Simulation summary

the dissociation of adsorbed CCHCH₂CHCCH₂CH₂CHO into adsorbed CCHCH₂CCCH₂CH₂CHO and H on Ru(0001) was studied in r2SCAN+rVV10//rev-vdW-DF2 (remark: not checked against measurements), where its Δ_rE for separately adsorbed species equals -0.79 eV. The reaction MoCl5 → MoCl4* + Cl* at a full inhibitor layer of aniline (bound by aniline → C6H6N* + H*; 2.7 per nm²) on bare NiSi(010) slab cut from the Pnma cell with b as its shortest edge (surface cell area 1.13 nm²) was studied in optB88-vdW//r2SCAN+rVV10 (remark: not checked against measurements; the slab has a lower form), where its ΔE_rxn (separated reactants → adsorbed products) equals -2.25 eV.